the product complex of the gas-phase silylation ZrCl4 + SiH2Cl2 → Zr(SiHCl2)Cl3 + HCl, singlet by PW6B95-D3(BJ)//ωB97X-D3(BJ) (remark: not checked against measurements) → H$_{rel}$ (298 K, separated reactants as zero) 149.0 kJ mol⁻¹